Ti3SiO8 (C2/m)
functional: rigid-ion Morse (force field)
atomic volume: 9.9 Å³/atom

Zr2CN (P4/mmm)
functional: DFT (PBE)
atomic volume: 12.6 Å³/atom